Compound, Case, Theory, Remark, Result
"W (110), bare", "reaction Hf(NMe2)4 → C8H23HfN4* + H* (by C-H scission; Hf(NMe2)4 = tetrakis(dimethylamido)hafnium) at a full inhibitor layer of 1-hexyne (bound by BuCCH → C6H9* + ½ H2; 5.4 per nm²), 1.48 nm² cell", optB88-vdW//r2SCAN+rVV10, "not checked against measurements; from a constrained structure, not a true saddle", "TS energy relative to separated reactants 4.26 eV; transition-state energy relative to the adsorbed state 5.10 eV; inhibitor-induced shift in transition-state energy (inhibited minus uninhibited surface, each at its best site) 7.18 eV"
"Ru (0001), bare", "reaction C6H13S* + H2 → HexSH + H* at a full inhibitor layer of hexanethiol (bound by HexSH → C6H13S* + ½ H2; 5.7 per nm²), 1.57 nm² cell", r2SCAN+rVV10, this method missed its lab check on layers' densities and losses; a higher saddle may lie on the way; a lower path may exist, TS energy relative to separated reactants 0.97 eV; largest barrier from a minimum on the path itself 0.91 eV
a-SiO2 with a surface OH coverage of 4.1 per nm², "reaction O-H* + Ru(tmm)(CO)3 → O-Ru(CO)3(tmm·H)* (Ru(tmm)(CO)3 = tricarbonyl(trimethylenemethane)ruthenium) at a full inhibitor layer of (3-aminopropyl)triethoxysilane (bound by APTES + H* → SiC7H18NO2* + C2H6O; 1.4 per nm²), less one molecule per cell,, 1.45 nm² cell", rev-vdW-DF2//r2SCAN+rVV10, "not checked against measurements; from a constrained structure, not a true saddle; one patch of a glass that a learned potential made; the slab has a lower form", "TS energy relative to separated reactants 0.69 eV; transition-state energy relative to the adsorbed state 1.39 eV; inhibitor-induced shift in transition-state energy (inhibited minus uninhibited surface, each at its best site) 0.45 eV"
"NH2/NH-terminated amorphous Si3N4 (4.3 NH2/nm², 4.3 NH/nm²)", "reaction Mo(C6H6)2 → Mo(C6H6)* + C6H6 at a full inhibitor layer of acetic acid (bound by AcOH + NH2* → C2H3O2* + NH3; 4.3 per nm²), 1.16 nm² cell", rev-vdW-DF2//r2SCAN+rVV10, "not checked against measurements; a structure isn't fully relaxed; from a constrained structure, not a true saddle; its edge-sharing tetrahedra may be unusually reactive; one patch of a glass that a learned potential made; the slab has a lower form; the true top may be higher", "TS energy relative to separated reactants 0.71 eV; inhibitor-induced shift in transition-state energy (inhibited minus uninhibited surface, each at its best site) -0.65 eV"
a-Al2O3 with a surface OH coverage of 7.2 per nm², "reaction O-H* + AlMe2(OiPr) → O-AlMe2* + iPrOH (AlMe2(OiPr) = isopropoxodimethylaluminium) at a full inhibitor layer of bis(dimethylamino)dimethylsilane (bound by SiMe2(NMe2)2 + H* → SiC4H12N* + C2H7N; 1.8 per nm²), 1.11 nm² cell", optB88-vdW//r2SCAN+rVV10, not checked against measurements; one patch of a glass that a learned potential made; the slab has a lower form, "TS energy relative to separated reactants -0.58 eV; transition-state energy relative to the adsorbed state 1.40 eV; inhibitor-induced shift in transition-state energy (inhibited minus uninhibited surface, each at its best site) 1.83 eV; ΔE, separated reactants → adsorbed products -1.12 eV; overall reaction energy, separated reactants to separated products -0.57 eV"